DFT results

Hf1 S1 Se1 (P-3m1, #164), -3% biaxial strain in the (0001) plane by PET-OMat-S+D3(BJ) (machine-learned potential) -> elastic strain energy 19.59 meV per atom, average in-plane stress (σ_xx + σ_yy)/2 (tensile > 0) -4.822 GPa
Ag5As (R32), -1.6% biaxial strain in the (0001) plane by PET-OMAD-S (machine-learned potential) -> elastic strain energy 5.106 meV per atom, average in-plane stress (σ_xx + σ_yy)/2 (tensile > 0) -3.254 GPa
Se1 Te1 Zn2 (P3m1, #156), +1% biaxial strain in the (0001) plane by Stillinger-Weber (force field) -> elastic strain energy 2.337 meV per atom, average in-plane stress (σ_xx + σ_yy)/2 (tensile > 0) 1.398 GPa
Hf2 P1 (P-62m, #189), -3% biaxial strain in the (0001) plane by PBEsol -> elastic strain energy 29.97 meV per atom, average in-plane stress (σ_xx + σ_yy)/2 (tensile > 0) -9.688 GPa